[PBE] Mo₃Co intermetallic (P4/mmm): volume = 14.6 Å3/atom
[SevenNet-l3i5+D3(BJ) (machine-learned potential)] La₂CH₂ (I4̄m2), at 2 GPa: volume = 23.9 Å3/atom
[PET-OMat-S (machine-learned potential)] ordered Ga₀.₅Al₀.₅N (P3m1), -2.4% biaxial strain in the (0001) plane: volume = 10.8 Å3/atom
[SevenNet-l3i5 (machine-learned potential)] AgCuIn intermetallic (P3m1): volume = 17.6 Å3/atom
[MACE-MPA-0 (machine-learned potential)] PbZrO₂Se (P4/mmm), at 7.5 GPa: volume = 18.4 Å3/atom
[PBE] cobalt platinum palladium silicide CoPt₂PdSi₄ (Pm), -2% biaxial strain in the (100) plane: volume = 14.0 Å3/atom
[SevenNet-l3i5 (machine-learned potential)] ordered GeSe₀.₅Te₀.₅ (Cm), -2% biaxial strain in the (010) plane: volume = 25.3 Å3/atom
[PET-MAD-S 1.6 (machine-learned potential)] tantalum tungsten molybdenum carbide TaW₂Mo₂C₅ (P3m1), P3m1 order with 7% unlike pairs: volume = 10.7 Å3/atom